compound, symmetry, system, theory, remark, ⁶⁷Zn Fermi contact parameter a [MHz], axial component (A∥ − A_iso)/2 of the ⁶⁷Zn hyperfine tensor [MHz]
wurtzite ZnO, P63mc, "In on Zn's site next to a vacancy of Zn, charge +1, spin 1, about Cs symmetry, nucleus: Zn with 4 O at 1.94 to 2.00 Å, 2.0 Å from the atom with the most spin, mean of 2 alike, the higher in isotropic coupling's size of 2 such", HSE06, the isotropic part lacks core polarization, -9.79, -0.95
IGZO, "P2/m, monoclinic", "substitutional hafnium impurity at the indium site neighboring a vacancy on the indium sublattice (Hf_In–V_In), Ga and Zn ordered in rows, charge -1, spin 1/2, on the In site with 6 O at a mean 2.19 Å and the In site with 6 O at a mean 2.19 Å, about C1 symmetry, nucleus: Zn with 5 O at 1.97 to 2.20 Å, 2.02 Å from the atom with the most spin", r2SCAN on HSE06 geometries, the isotropic part lacks core polarization, -26.7, 4.05